DFT results

crystal & symmetry & system & functional & largest atomic magnetic moment (rigidly separated, far apart) [μB] \\
\hline
AlN & P6$_3$mc, no. 186 & cleavage fracture on a (10$\bar{1}$0) plane decorated with Mn_Al substitutional defects, wurtzite structure, 1.62 Mn per nm² or 1 per 4 primitive cells of the plane, neutral cell, cut between atomic planes 1.79 Å apart, with Al and N outermost on both sides & r²SCAN & 3.67 \\